gaseous SiCl2(NMe2) (name: dichloro(dimethylamido)silicon) was studied in ωB97X-D3(BJ), where its Hirshfeld charge q(Si) equals 0.30 e, its Hirshfeld charge per Cl atom equals -0.12 e, its q$_{Hirshfeld}$(NMe2) equals -0.05 e, its Si Hirshfeld spin population equals 0.62, its Hirshfeld ρ$_{s}$ per Cl atom equals 0.11 and its Hirshfeld spin pop. on NMe2 equals 0.16.
gaseous SiH2(NHtBu)2⁺ (doublet, cation of: bis(tert-butylamino)silane (BTBAS)) was studied in ωB97X-D3(BJ), where its Hirshfeld charge q(Si) equals 0.47 e, its Hirshfeld charge on each terminal H atom bonded to the central Si equals -0.04 e, its least positive Hirshfeld charge on one tert-butylamido ligand equals 0.10 e, its most positive Hirshfeld charge on one tert-butylamido ligand equals 0.52 e, its Si Hirshfeld spin population equals 0.04 and its Hirshfeld spin population of each monatomic H ligand on the central Si equals 0.01.
gaseous SiCl(NCO)⁺ (doublet, cation of: chloro(isocyanato)silicon) was studied in ωB97X-D3(BJ), where its Hirshfeld charge q(Si) equals 0.76 e, its Hirshfeld charge q(Cl) equals 0.13 e, its Hirshfeld charge on the isocyanato ligand equals 0.11 e, its Si Hirshfeld spin population equals 0.69, its Cl Hirshfeld spin population equals 0.16 and its Hirshfeld spin population on the isocyanato ligand equals 0.14.
Within ωB97X-D3(BJ), gaseous Si(OH)3⁺ (singlet, cation of: trihydroxosilicon) is found to have a Hirshfeld charge q(Si) of 0.92 e and a charge on each hydroxyl ligand (Hirshfeld) of 0.03 e.
gaseous Si(nBu)Cl3 (name: butyltrichlorosilane) was studied in ωB97X-D3(BJ), where its Hirshfeld charge q(Si) equals 0.36 e, its Hirshfeld charge on the butyl ligand equals -0.02 e and its Hirshfeld charge per Cl atom equals -0.11 e.
Within ωB97X-D3(BJ), gaseous SiH(NEt2)2⁻ (singlet, anion of: bis(diethylamido)hydridosilicon) is found to have a Hirshfeld charge q(Si) of -0.09 e, a Hirshfeld (stockholder) charge of the terminal H directly attached to the central Si of -0.14 e and a Hirshfeld charge on each diethylamido ligand of -0.38 e.
Within ωB97X-D3(BJ), gaseous SiCl3(OH)⁻ (doublet, anion of: trichloro(hydroxy)silane) is found to have a Hirshfeld charge q(Si) of 0.19 e, a least positive Hirshfeld partial charge among the chlorine atoms of -0.39 e, a max. Hirshfeld charge on one Cl atom of -0.26 e, a q$_{Hirshfeld}$(OH) of -0.22 e, a Si Hirshfeld spin population of 0.55 and a minimum Hirshfeld spin population on any Cl atom of 0.07.
gaseous SiCl2(OiPr) (name: dichloro(isopropoxo)silicon) was studied in ωB97X-D3(BJ), where its Hirshfeld charge q(Si) equals 0.33 e, its least positive Hirshfeld partial charge among the chlorine atoms equals -0.13 e, its max. Hirshfeld charge on one Cl atom equals -0.12 e, its Hirshfeld charge of the isopropoxy group equals -0.09 e, its Si Hirshfeld spin population equals 0.66 and its Hirshfeld ρ$_{s}$ per Cl atom equals 0.11.
Within ωB97X-D3(BJ), gaseous SiH2Br⁺ (singlet, cation of: bromosilyl radical) is found to have a Hirshfeld charge q(Si) of 0.73 e, a Hirshfeld charge per H atom of 0.03 e and a Hirshfeld charge q(Br) of 0.21 e.
Within ωB97X-D3(BJ), gaseous SiCl2(NMe2)⁻ (singlet, anion of: dichloro(dimethylamido)silicon) is found to have a Hirshfeld charge q(Si) of -0.01 e, a least positive Hirshfeld partial charge among the chlorine atoms of -0.35 e, a max. Hirshfeld charge on one Cl atom of -0.31 e and a q$_{Hirshfeld}$(NMe2) of -0.33 e.
Within ωB97X-D3(BJ), gaseous SiH2FCl (name: chlorofluorosilane) is found to have a Hirshfeld charge q(Si) of 0.43 e, a Hirshfeld charge per H atom of -0.06 e, a Hirshfeld charge q(F) of -0.20 e and a Hirshfeld charge q(Cl) of -0.11 e.
gaseous SiH3(iPr-amd)⁺ (doublet, rearranged, cation of: (N,N'-diisopropylacetamidinato)silane) was studied in ωB97X-D3(BJ), where its Hirshfeld charge q(Si) equals 0.34 e and its Si Hirshfeld spin population equals 0.76.
Within ωB97X-D3(BJ), gaseous SiH2(NH2)⁺ (singlet, cation of: amidodihydridosilicon) is found to have a Hirshfeld charge q(Si) of 0.79 e, a Hirshfeld charge on each terminal H atom bonded to the central Si of 0.02 e and a Hirshfeld charge of the amido ligand of 0.17 e.
gaseous SiMe3(dmp)⁺ (doublet, rearranged, cation of: (3-dimethylaminopropyl)trimethylsilane) was studied in ωB97X-D3(BJ), where its Hirshfeld charge q(Si) equals 0.45 e and its Si Hirshfeld spin population equals 0.00.
gaseous Si(tBu)Cl2 (name: (tert-butyl)dichlorosilicon) was studied in ωB97X-D3(BJ), where its Hirshfeld charge q(Si) equals 0.28 e, its q$_{Hirshfeld}$(tBu) equals -0.02 e, its Hirshfeld charge per Cl atom equals -0.13 e, its Si Hirshfeld spin population equals 0.68, its Hirshfeld spin population on the tert-butyl ligand equals 0.13 and its Hirshfeld ρ$_{s}$ per Cl atom equals 0.10.
Within ωB97X-D3(BJ), gaseous SiMeI3⁻ (doublet, anion of: triiodo(methyl)silane) is found to have a Hirshfeld charge q(Si) of 0.10 e, a Hirshfeld charge of the methyl ligand of -0.18 e, a least positive Hirshfeld partial charge among the iodine atoms of -0.34 e, a max. Hirshfeld charge on one I atom of -0.24 e, a Si Hirshfeld spin population of 0.39 and a spin population on the CH₃ ligand from Hirshfeld analysis of 0.03.
Within ωB97X-D3(BJ), gaseous SiMe2(NEt2)⁺ (singlet, cation of: (diethylamido)dimethylsilicon) is found to have a Hirshfeld charge q(Si) of 0.63 e, a net charge on each methyl ligand from Hirshfeld population analysis of 0.07 e and a net charge on the diethylamido moiety from Hirshfeld population analysis of 0.22 e.
Within ωB97X-D3(BJ), gaseous Si(NMe2)3(OEt) (name: tris(dimethylamino)(ethoxy)silane) is found to have a Hirshfeld charge q(Si) of 0.48 e, a Hirshfeld charge q(NMe2) of each dimethylamido ligand of -0.11 e and a Hirshfeld charge on the ethoxy ligand of -0.15 e.
Within ωB97X-D3(BJ), gaseous SiOBr⁺ (singlet, cation of: bromooxosilicon) is found to have a Hirshfeld charge q(Si) of 0.92 e, a Hirshfeld charge q(O) of -0.26 e and a Hirshfeld charge q(Br) of 0.35 e.
gaseous SiH3⁻ (singlet, anion of: silyl radical) was studied in ωB97X-D3(BJ), where its Hirshfeld charge q(Si) equals -0.49 e and its Hirshfeld charge per H atom equals -0.17 e.
gaseous SiH2(NHtBu) (name: (tert-butylamido)dihydridosilicon) was studied in ωB97X-D3(BJ), where its Hirshfeld charge q(Si) equals 0.20 e, its Hirshfeld charge on each terminal H atom bonded to the central Si equals -0.08 e, its Hirshfeld charge on the tert-butylamido ligand equals -0.03 e, its Si Hirshfeld spin population equals 0.70, its Hirshfeld spin population of each monatomic H ligand on the central Si equals 0.05 and its Hirshfeld spin population on the tert-butylamido ligand equals 0.18.
gaseous Si(OMe)3(OPh) (name: trimethoxy(phenoxy)silane) was studied in ωB97X-D3(BJ), where its Hirshfeld charge q(Si) equals 0.56 e, its Hirshfeld charge per OMe ligand equals -0.13 e and its Hirshfeld charge on the phenoxo ligand equals -0.17 e.
Within ωB97X-D3(BJ), gaseous SiPhF2 (name: difluoro(phenyl)silicon) is found to have a Hirshfeld charge q(Si) of 0.43 e, a Hirshfeld charge on the phenyl ligand of -0.03 e, a Hirshfeld charge per F atom of -0.20 e, a Si Hirshfeld spin population of 0.73, a Hirshfeld spin population on the phenyl ligand of 0.14 and a Hirshfeld ρ$_{s}$ per F atom of 0.06.
Within ωB97X-D3(BJ), gaseous SiMeBr2⁺ (singlet, cation of: dibromo(methyl)silicon) is found to have a Hirshfeld charge q(Si) of 0.56 e, a Hirshfeld charge of the methyl ligand of 0.14 e and a Hirshfeld charge per Br atom of 0.15 e.